BCl₃/a-SiO₂ (2.1 OSiMe3 nm⁻², 2.1 OH nm⁻²), adsorbed as the whole molecule, 0.69 per square nanometre; ωB97M-V//r2SCAN+rVV10 (remark: not checked against measurements; distant slab atoms move, so it may depend on the cell's size; one small patch, and a learned potential made the glass; the surface is metastable, as it has a lower form; at best metastable, as a reacted form is lower in r2SCAN+rVV10); adsorption energy (negative if bound) -0.84 eV